First-principles data

ωB97X-D3(BJ) gives gaseous YHEt2⁻ (doublet, rearranged, anion of: diethylhydridoyttrium) a shortest yttrium–hydrogen distance of 2.063 Å and a shortest yttrium–carbon distance of 2.385 Å.